DFT results

Within DFT (PBEsol), an unsupported (110) film with a thickness of 1 nm, made of cobalt aluminide (Pm-3m) (5 atomic layers, 300 K, current along [1-10]) (remark: not checked against measurements) is found to have a ballistic conductance per width (Fermi level shifted by -0.2 eV) of 8.03 G₀/nm, a ballistic conductance per width (Fermi level shifted by -0.1 eV) of 7.78 G₀/nm, a ballistic conductance per width (Fermi level shifted by +0.1 eV) of 5.81 G₀/nm and a ballistic conductance per width (Fermi level shifted by +0.2 eV) of 7.65 G₀/nm. A free-standing 1.77 nm thick (001) film of NbAs (I41md) (12 atomic layers, unlike faces with the top one Nb-terminated, with 8.3 O atoms/nm² adsorbed in an ordered layer on the top face, 300 K, current along the less conductive in-plane <100> axis) was studied in PBEsol on rescaled r2SCAN geometries (remark: not checked against measurements), where its ballistic conductance per width equals 5.43 G₀/nm, its ballistic conductance per cross-sectional area equals 0.240 ×10¹⁵ S/m², its ratio to the bulk's ballistic conductance per area equals 4.42, its ratio to the bulk's conductivity (at the same constant relaxation time) equals 3.65 and its ratio to the clean film's ballistic conductance (along the same crystal direction) equals 0.710. Within RPBE on rescaled r2SCAN geometries, an unsupported (100) film with a thickness of 0.77 nm, made of iridium (Fm-3m) (4 atomic layers, with 6.7 H atoms/nm² adsorbed in an ordered layer on the top face, 300 K, current along [001]) (remark: not checked against measurements) is found to have a ballistic conductance per width of 17.4 G₀/nm, a ballistic conductance per cross-sectional area of 1.74 ×10¹⁵ S/m², a ratio to the bulk's ballistic conductance per area of 0.864, a ratio to the bulk's conductivity (at the same constant relaxation time) of 0.532 and a ratio to the clean film's ballistic conductance (along the same crystal direction) of 0.790. Within RPBE on rescaled r2SCAN geometries, a free-standing 1.84 nm thick (010) film of NiSi (Pnma) (11 atomic layers, with 3.5 O atoms/nm² adsorbed in an ordered layer on the top face, 300 K, current along [001]) (remark: not checked against measurements) is found to have a ballistic conductance per width (Fermi level shifted by -0.2 eV) of 7.05 G₀/nm, a ballistic conductance per width (Fermi level shifted by -0.1 eV) of 7.75 G₀/nm, a ballistic conductance per width (Fermi level shifted by +0.1 eV) of 7.73 G₀/nm and a ballistic conductance per width (Fermi level shifted by +0.2 eV) of 7.94 G₀/nm.